First-principles data

Formula & System & Theory & Remark & out-of-plane IR intensity per cell [km/mol] \\
\hline
(101) surface of α-cristobalite SiO2 with 4.9 Q³ silanols/nm² & band of the O-H stretch of weakly hydrogen-bonded OH bonded to Si (the lower in wavenumber of 2 such; 2 modes per cell) at the reacting site before the step Mo(CO)6 → Mo(CO)5* + CO, simulation cell of 1.6 nm² & r²SCAN+rVV10 & not checked against measurements & 34 \\